First-principles data

| Compound | Case | Theory | Remark | E_seg at the most stable site (reference: most stable site in bulk Ir, negative = bound) [eV] |
|---|---|---|---|---|
| O at the [1-10]-tilt Σ11 (113) symmetric grain boundary in fcc Ir | solute coverage of 1.17 nm⁻² | RPBE | the same calculation in r2SCAN missed its lab check | -0.64 |